First-principles data

At the r2SCAN on r2SCAN+rVV10 geometries level, a surface Hf atom (bonded to 3 O and 4 F, and to S of the adsorbate; 2.1 Å below the adsorbate-free surface's top heavy atom) beside intact adsorbed MeSH on fluorinated monoclinic HfO2(-111), with 18.3 F per nm² (coverage 0.76 per nm²) (remark: the surface is metastable, as it has a lower form; a bond of the surface opens) shows a ground-state QTAIM charge of Hf of 2.68 e and a Bader charge of Hf with the core hole (hole charge included) of 2.79 e. According to r2SCAN on r2SCAN+rVV10 geometries, a Hf atom (in C9H24HfN3; bonded to 3 N, and to 2 O of the surface) of the adsorbed product of the step O-H* + Hf(NEtMe)4 → O-Hf(NEtMe)3* + HNEtMe on hydroxylated hexagonal La2O3(0001), with 10.0 OH per nm² (coverage 0.83 per nm²) (remark: one of several forms of this termination; the surface is metastable, as it has a lower form; the product may have lower forms; a little less sure, as it converged slowly) has a Bader charge of Hf with the core hole (hole charge included) of 2.50 e and an extra electrons in the adsorbate's Bader volumes with the core hole relative to the ground state (overestimate of charge transfer) of 0.34. According to r2SCAN on r2SCAN+rVV10 geometries, a Hf atom (in a molecule with no bond to the surface; bonded to 4 O) of intact adsorbed Hf(OMe)4 on Ru(0001) with 1 ML of H in fcc sites (θ = 0.99 nm⁻²) (remark: the hole is probably overscreened in this small cell) has a Bader charge of Hf with the core hole (hole charge included) of 2.66 e and an extra electrons in the adsorbate's Bader volumes with the core hole relative to the ground state (overestimate of charge transfer) of 0.39. At the r2SCAN+rVV10 level, one Hf atom on free-standing single-layer h-BN with an SW (55-77) defect (adsorption site on approach from below) (remark: the atom heals the defect) shows a q_Bader(Hf) of 0.72 e, a local magnetic moment on the Hf atom from Hirshfeld partitioning of 0.09 Bohr magnetons, a N↑ − N↓ of 0.0 Bohr magnetons, a r_min(Hf–N) of 2.24 Å and a r_min(Hf–B) of 2.27 Å. According to r2SCAN, amorphous Ru46W28N26 with one Ru atom replaced by Hf (averaged over the different sites) (remark: a learned potential made the glass) has a q_Bader(Hf) of 1.73 e, a Hf Bader volume of 11.9 Å3, an on-site magnetic moment of Hf of 0 Bohr magnetons and a d_min(Hf–X), X = any neighbouring atom of 2.09 Å. According to r2SCAN on r2SCAN+rVV10 geometries, a Hf atom (in Cl2HHfO; bonded to O and 2 Cl, and to 3 O of the surface) of the adsorbed product of the step O-HfCl3* + H2O → O-HfCl2(OH)* + HCl (earlier: HfCl4 binds at O-H and loses Cl as HCl) on amorphous InGaZnO4 surface at a coverage of 6.9 OH per nm² (θ = 0.86 nm⁻²) (remark: one small patch, and a learned potential made the glass; the surface is metastable, as it has a lower form; the product may have lower forms) has a ground-state QTAIM charge of Hf of 2.57 e, a Bader charge of Hf with the core hole (hole charge included) of 2.65 e and an extra electrons in the adsorbate's Bader volumes with the core hole relative to the ground state (overestimate of charge transfer) of 0.49. According to r2SCAN on r2SCAN+rVV10 geometries, a Hf atom (in C12H33HfN4; bonded to 4 N, and to O of the surface) of reacted Hf(NEtMe)4 (turned into C12H33HfN4 (with H from the slab, on O)) on hydroxylated bixbyite In2O3(111) surface with 3.4 bridging OH groups per nm² (θ = 0.56 nm⁻²) (remark: other products may be lower) has a ground-state QTAIM charge of Hf of 2.41 e, a Bader charge of Hf with the core hole (hole charge included) of 2.41 e and an extra electrons in the adsorbate's Bader volumes with the core hole relative to the ground state (overestimate of charge transfer) of 0.22. According to r2SCAN, a H–vacancy defect pair (H_{i}–V_{O}) in tetragonal HfSiO4 [I41/amd] (charge -3, atom: Hf with 1 H at 1.87 Å, 6 O at 2.21 to 2.73 Å, 1 Si at 2.52 Å and 1 Hf at 3.05 Å, 1.5 Å from the defect) has a Hf Bader charge q (ground state) of 1.95 e and a shift in the QTAIM atomic charge of Hf from its value in the defect-free crystal of -0.79 e.